Computed values

Within PBEsol+DMFT, Co₂CaAs₂ [P4/nmm] is found to have a largest persistent d-electron local moment in the paramagnet of 0.375 μB, a maximum instantaneous local moment of a d shell of 1.456 μB and a m*/m_band of 1.513.
BiFr₃ [Fm3̄m] was studied in DFT (PBEsol), where its formation enthalpy equals -0.29 eV/atom.
MnNbTaB₄ [Imm2] was studied in DFT (PBEsol), where its a-axis lattice constant equals 3.055 Å, its length of lattice vector b equals 3.198 Å and its lattice parameter c equals 13.60 Å.
Within HISS, the (100) surface plane of IrRb₄O₄ [I4/m] (12.2 Å thick) (remark: not the ground state) is found to have a largest on-site spin moment of 1.540 μB.
Within DFT-LDA, a neutral Ca-on-Cu antisite (Ca_Cu) (4-fold site) in ZnCu₃Ca₂Ge₄ [P4̄m2] (simulation box of 30 atoms) is found to have an electronic density of states near the Fermi level (within about 0.4 eV) of 0.327 states/eV per atom.
P replacing S (P_S) (site 1 of 3) in ReMoS₃Te [Pm] (16.7% P doping) was studied in DFT-LDA, where its electronic density of states near the Fermi level (within about 0.4 eV) equals 0.455 states/eV per atom.
Ga₅Co₂Hf [I4/mmm] was studied in MACE-MPA-0 (machine-learned potential), where its compression modulus equals 122 GPa.
Within HSE06 hybrid DFT, the (110) surface plane of InAgLaMg [F4̄3m] (7.7 Å thick) is found to have a workfunction of 3.52 eV.
ZnNiCoGe [F4̄3m] was studied in r2SCAN+rVV10, where its electronic density of states near the Fermi level (within about 0.2 eV) equals 0.257 states/eV per atom, its mean carrier speed at the Fermi energy equals 7.867 10⁵ m/s, its spin polarization P close to the Fermi level equals 18.60 % and its largest on-site spin moment equals 1.226 μB.
The (100) surface plane of PtIr [P4/nmm] (6.8 Å thick) was studied in vdW-DF, where its electronic density of states near the Fermi level (within about 0.2 eV) equals 1.536 states/eV per atom.
The (110) surface plane of Au₈Ge [I4/mmm] (18.5 Å thick) was studied in r2SCAN meta-GGA, where its nearest-neighbor distance averaged over all atoms equals 2.817 Å, its z_max − z_min of the slab's atomic positions equals 16.65 Å and its minimum atomic pair distance r_min equals 2.664 Å.
In₂Ni₆C [Fm3̄m] was studied in TM, where its electronic density of states near the Fermi level (within about 0.4 eV) equals 0.529 states/eV per atom.